Formula; Symmetry; Method; Result
Ba2ScAlO5; #8; r2SCAN shifted to the HSE06 gap; "refractive index at long wavelengths 1.89; electronic permittivity 3.58; refractive index at 589 nm 1.93; birefringence at long wavelengths 0.020; birefringence at 589 nm 0.026; Abbe number 33"
Pd2Si; #62; r2SCAN; "reflectance (450 nm) 50 %; reflectance (550 nm) 54 %; reflectance (633 nm) 54 %; reflectance (650 nm) 54 %"